Q: What does transition-state theory on r2SCAN+rVV10 give for the reaction Hf(MeCp)2Me(OMe) → C14H19HfO* + H* (by C-H scission; Hf(MeCp)2Me(OMe) = methoxo(methyl)bis(methylcyclopentadienyl)hafnium) on clean (110) surface of tungsten (at a gas pressure of 10 Pa, in a 1.13 nm² simulation cell) (remark: this method missed its lab check on sticking probabilities; crowded by its periodic images; the adsorbed molecule has a nearly broken bond; with estimated vibrations)?
A: The Arrhenius activation energy of the reaction from the adsorbed state at 250 °C is 0.09 eV, the log10 A (s⁻¹), reaction from the adsorbed state, 250 °C is 13.4 and the log10[k(250 °C)/s⁻¹] for the adsorbed precursor state reacting is 12.6.

Q: What does DFT-PBEsol give for a vacancy of Mo in Mo (space group Im-3m) (in the lowest form on its migration path) (remark: this method missed its lab check)?
A: The trace of the relaxation volume tensor is -5.8 Å3.

Task: estimate the r2SCAN+rVV10 result for a surface Hf atom (bonded to 6 O; 0.9 Å below the adsorbate-free surface's top heavy atom) beside reacted HBr (split into Br (on Hf) and H (on O)) on clean (001) face of HfO2 in the monoclinic phase (adsorption density 0.95 nm⁻²) (remark: the surface is metastable, as it has a lower form; other products may be lower).
Answer: smallest bond length d(Hf–O) 2.04 Å and maximum bond distance r_max(Hf–O) 2.25 Å

Q: What does transition-state theory on optB88-vdW//r2SCAN+rVV10 (no better than guessing on published processes) give for the initial uptake of tricarbonyl(trimethylenemethane)ruthenium after the inhibitor benzenethiol (100 Pa; a layer with a one-molecule gap in each cell wherever it stays) on clean Ru(0001) vs. amorphous SiO2 with 4.1 OH/nm² (partial pressure of the precursor: 10 Pa) (remark: r2SCAN+rVV10 missed its lab check on sticking probabilities; first steps on ideal surfaces, not a film's selectivity; one patch of a glass that a learned potential made; the limits are for a further step that takes 1 s or no time; the reference surface relaxed to a lower form; the slab has a lower form; this approach missed its lab check on selectivity; uptake on Ru(0001) may be too high)?
A: The lower limit of log10 of the uptake-rate ratio Ru(0001)/SiO2 at 250 °C is 4.7, the lower limit of log10 of the uptake-rate ratio Ru(0001)/SiO2 at 350 °C is 4.8, the upper estimate of log10 of the uptake rate on Ru(0001) relative to SiO2 at 250 °C is 6.9 and the upper estimate of log10 of the uptake rate on Ru(0001) relative to SiO2 at 350 °C is 8.7.

Task: estimate the r2SCAN+rVV10 result for a Si atom (bonded to 2 H and 2 I) of intact adsorbed SiH2I2 on pristine p(2×2)-reconstructed Si(100) with buckled dimers (adsorption density 0.85 nm⁻²) (remark: at best metastable, as a reacted form is lower).
Answer: smallest bond length d(Si–H) 1.47 Å, maximum bond distance r_max(Si–H) 1.48 Å, smallest bond length d(Si–I) 2.43 Å, maximum bond distance r_max(Si–I) 2.51 Å and z − z(top heavy atom of the adsorbate-free surface) 2.2 Å

Q: What does r2SCAN-D4//ωB97X-D3(BJ) give for the gas-phase dissociative ionization e⁻ + AlBr3(PMe3) → AlBr2(PMe3)⁺ + Br + 2 e⁻ (remark: not checked against measurements)?
A: The 0 K thermochemical limit for the reaction is 10.16 eV.

Q: What does DFT-r2SCAN give for Ag on Al's site in RuAl (space group Pm-3m) (rich limits set by the pure elements or spontaneous vacancies, ignoring other compounds) (remark: not checked against measurements)?
A: The dissolution energy of Ag from bulk Ag (Ru-rich) is 2.15 eV and the dissolution energy of Ag from bulk Ag (Al-rich) is 3.57 eV.

Task: estimate the RPBE result for a 2-atom Mn cluster on bare TiN(100) (lowest form found, unreacted with the surface) (remark: the same calculation in r2SCAN+rVV10 missed its lab check).
Answer: per-atom dissociation energy of the supported cluster into isolated adatoms 0.47 eV, detachment energy of one atom to an isolated adatom 0.94 eV and binding energy per atom relative to free atoms (positive = bound) 1.49 eV

Q: What does DFT-r2SCAN give for vacancy-compensated Sr-doped ZrO2 in the antipolar Pbca structure, 3.12% Sr on cation sites, 1.56% V_O on O sites (film constrained in plane to the (111) net of the polar phase, biaxially strained by -3%, own lowest-energy orientation, alloy modeled by one Zr31SrO63 SQS) (remark: not checked against measurements)?
A: The energy relative to the polar orthorhombic Pca2_1 film is -23.9 meV per formula unit.

Q: What does rev-vdW-DF2//r2SCAN+rVV10 give for a neutral C atom on N's site in H-covered GaN(0001) with a 2×2 N-adatom reconstruction (1.05 nm² surface cell) (remark: r2SCAN+rVV10 missed its lab check; the polar slab has an unscreened field)?
A: The ΔE_seg(L6→L2), negative for favourable segregation is -0.88 eV and the E_seg(6→4), negative = favourable is -0.11 eV.

Q: What does ωB97M-V/SMD//B3LYP-D4 give for the aqueous oxidation of the Si-Si bond of SiH2(OH)-Si(OH)3 (a cluster model of silicon) by H2O2 (3 further explicit waters, etchant at 1 mol/L, multistep oxidation) (remark: this method missed its lab check)?
A: The ΔG(separated reactants → reactant complex) at 25 °C is 15.3 kJ mol⁻¹, the ΔG of the adduct intermediate with respect to the separate reactants at 25 °C is 77.8 kJ mol⁻¹, the relative Gibbs energy of TS2 at 25 °C (forming Si-O, breaking Si-Si and O-O, transferring H, separated reactants = 0) is 86.3 kJ mol⁻¹ and the Gibbs energy ΔG of the post-reactive complex relative to the reactants at infinite separation (25 °C) is -575.9 kJ mol⁻¹.

Task: estimate the r2SCAN-D4//ωB97X-D3(BJ) result for the reaction PbOF2(g) + e⁻ → PbF2⁺(g) + O(g) + 2e⁻ (remark: not checked against measurements).
Answer: 0 K thermochemical limit for the reaction 11.90 eV

Q: What does LAK on r2SCAN geometries give for an In atom (neighbours O at 2.09, 2.17, 2.20, 2.23 and 2.56 Å; nearest metal Ga at 2.95 Å; 1.97 Å from the defect) at an O vacancy (charge +1; the missing O was bonded to 2 In and 1 Ga; nearest metals In at 2.0 Å, Ga at 2.0 Å, In at 2.7 Å, Ga at 2.9 Å and Zn at 3.3 Å) in a-InGaZnO4 at a low density of 5.53 g/cm³ (remark: not checked against measurements; a learned potential made the glass; the isotropic part lacks core polarization; this form is never the stable one in HSE06)?
A: The ¹¹⁵In Fermi contact hyperfine coupling is 1390 MHz, the principal hyperfine parameter A_ii of ¹¹⁵In (smallest in magnitude) is 1319 MHz, the ¹¹⁵In HFCC (intermediate-magnitude principal component) is 1325 MHz and the principal ¹¹⁵In hyperfine coupling constant of greatest magnitude is 1528 MHz.

Task: estimate the PBE0-D3(BJ)//ωB97X-D3(BJ) result for the reaction CH2FCH2(g) + e⁻ → C2H4⁺(g) + F(g) + 2e⁻ (parent molecule: 2-fluoroethyl radical) (remark: not checked against measurements).
Answer: 0 K thermochemical limit for the reaction 12.36 eV

Task: estimate the optB88-vdW//rev-vdW-DF2 result for CN adspecies on the Si termination of Mo5Si3(110) (remark: the same calculation in rev-vdW-DF2 missed its lab check).
Answer: formation energy taking CH4(g), NH3(g) and H2(g) as reference states 1.79 eV

Q: What does B2GP-PLYP-D3(BJ)//ωB97X-D3(BJ) give for the gas-phase dissociative electron attachment e⁻ + GaCl3(PH3) → GaCl2(PH3)⁻ (as loosely held pieces) + Cl (remark: not checked against measurements)?
A: The 0 K thermochemical limit for the reaction is 1.69 eV.